DFT results

With r2SCAN, we obtain for an O atom (bonded to 2 In and 1 Ga at 1.87 to 2.05 Å) in amorphous oxide of In and Ga in the atomic ratio 1:2 (defect-free, quenched sample 1) (remark: such values missed their lab check; a learned potential made the glass) a nuclear quadrupole coupling constant C_Q of ¹⁷O of 5.22 MHz and a quadrupolar asymmetry of 0.62. With HSE06, we obtain for Nb₇As₄ (space group C2/m) (r2SCAN structure, axes b < c < a) an average Fermi velocity of 3.63 ×10⁵ m/s. With PBEsol, we obtain for Mg-substituted Al site in an a-Al₂O₃ stack with Mo(110) electrodes on both sides and 6.2 more O per square nanometre (2.5 Å from the electrode's outer plane at interface 1, at a site bonded to 5 O, 8.9×10¹³ per cm²) (remark: one site in one model; not checked against measurements) a formation energy at the electrode's Fermi level (against hcp Mg and fcc Al) of 0.39 eV. Calculations on Tl₃Ca₇N₂ (space group Cmmm) (r2SCAN structure, axes c < a < b) with LAK + Boltzmann transport with a constant mean free path (remark: the same calculation in r2SCAN missed its lab check; may not be converged; so anisotropic that a polycrystal's value can lie far from the mean) yield an apparent charge-carrier density from the modulus of the mean Hall constant at 295 K of 1.38 ×10²² cm⁻³ and a Hall mobility per nm of mean free path at 295 K of 1.98 cm²/Vs. Calculations on a single Ru adatom on the Co(0001) surface whose outermost layer is one-quarter Pd with RPBE (remark: the added element's arrangement is assumed) yield an exchange-reaction energy with a surface atom of -0.037 eV. Calculations on the reaction cyclo[CH(SiH)CHCHCHCH]* → cyclo[CH(Si)CHCHCHCH]* + H* on Si-terminated NiSi2(111) with optB88-vdW//rev-vdW-DF2 (remark: not checked against measurements) yield a ΔE of reaction with adsorbates at infinite separation of 0.11 eV. Calculations on the Σ25(430)[001] symmetric tilt GB in bcc W with RPBE (remark: the same calculation in r2SCAN missed its lab check) yield a grain-boundary energy, γGB of 1.944 J m⁻². Calculations on an O atom (bonded to 3 In; 3.23 Å from the defect) at an O vacancy holding one H (charge +1; as H on metal; the missing O was bonded to 2 In and 1 Ga; nearest metals Ga at 2.0 Å, In at 2.1 Å, In at 2.7 Å, Ga at 3.0 Å and Zn at 3.3 Å) in low-density non-crystalline InGaZnO₄ (mass density 5.53 g/cm³) with LAK on r²SCAN geometries (remark: such values missed their lab check; a learned potential made the glass) yield a nuclear quadrupole coupling constant C_Q of ¹⁷O of 2.75 MHz. Calculations on the reaction AlH(OH)(g) + e⁻ → AlH⁺(g) + OH(g) + 2e⁻ with ωB97M-V//ωB97X-D3(BJ) (remark: not checked against measurements) yield an Eth (thermochemical, 0 K) of 12.07 eV. Calculations on one Au atom on free-standing pristine monolayer h-BN, at 2% biaxial tension with RPBE on r²SCAN+rVV10 geometries (remark: not checked against measurements) yield a trans-sheet penetration energy barrier measured from the as-landed position of 8.06 eV. Calculations on a selenium-on-oxygen substitution (SeO) in α-Al₂O₃ (net spin 1 μB at charge +3 and 0 μB at charge +2, in a metastable form at charge +3) with DD-r²SCAN (remark: one charge is never the lowest (negative U); such values missed their lab check) yield an Eem for electron capture at q = +3 (vertical, if radiative) of 6.29 eV, a vertical excitation energy from the defect level to the CBM, initial charge state +2 of 9.43 eV, a vertical emission energy for radiative hole capture at charge state +2 of 0.72 eV and a vertical hole photoionization energy of the defect in charge state +3 of 3.86 eV. With scalar-relativistic CCSD(T), we obtain for a pair of neutral Be and Hf atoms in vacuum (lowest electronic state found, head-on collision, by centre-of-mass energy) (remark: not checked against measurements) a minimum approach distance at an energy of 300 eV of 0.574 Å, a minimum approach distance at an energy of 1000 eV of 0.3827 Å and a minimum approach distance at an energy of 3000 eV of 0.245 Å. Calculations on gaseous InMe(vinyl) (name: methyl(vinyl)indium) with binary-encounter-Bethe (BEB) theory on Hartree-Fock orbitals with an ωB97M-V threshold (remark: not checked against measurements) yield a total electron ionization cross section at 8 eV of 0.212 Å², a total electron ionization cross section at 10 eV of 0.656 Å², a total electron ionization cross section at 12 eV of 1.51 Å², a total electron ionization cross section at 15 eV of 2.90 Å², a total electron ionization cross section at 20 eV of 5.53 Å² and a total electron ionization cross section at 30 eV of 9.03 Å². With r2SCAN, we obtain for As substituting for Si at the coincidence interface of tetragonal WSi2(110) with Ta-terminated WC-type TaN(0001) (one solute atom per 0.71 nm², matched at 4:9 surface cells, rotated by 0.2°, TaN strained by 3.1% and 2.3%) (remark: not checked against measurements; an idealized interface, with no sites tried inside the TaN; the host has moments that may be an artifact; the conductor would break within itself first) an energy to move a solute from a substitutional site in bulk WSi₂ to the WSi₂ fracture surface (negative if bound) of -1.33 eV. With LAK on r²SCAN geometries, we obtain for an O atom (neighbours In at 2.14 Å (which has 5 O), In at 2.18 Å (5 O), In at 2.22 Å (4 O), In at 2.23 Å (5 O); 2.48 Å from the defect) at an O vacancy (charge 0; the missing O was bonded to 3 In; nearest metals In at 1.5 Å, In at 1.9 Å, In at 2.9 Å, In at 3.5 Å and In at 3.7 Å) in amorphous In-Ga-Zn-O (In:Ga:Zn = 4:1:1) (remark: such values missed their lab check; a learned potential made the glass; the structure isn't a minimum in HSE06; the sign means little, as η is near 1) a nuclear quadrupole coupling constant C_Q of ¹⁷O of 0.99 MHz and a quadrupolar asymmetry of 0.81. Calculations on single Al atom on unsupported graphene with a six-carbon hole (one ring) functionalized with F, one per rim atom on all 6 rim atoms with HSE06+rVV10 on r²SCAN+rVV10 geometries (remark: the same calculation in r2SCAN+rVV10 missed its lab check; a lower state that displaces an atom of the sheet isn't counted) yield a depth of the deepest binding site below the free-atom energy (positive if bound) of 1.00 eV and a most favourable site energy, adatom on the perfect sheet taken as zero of 0.13 eV.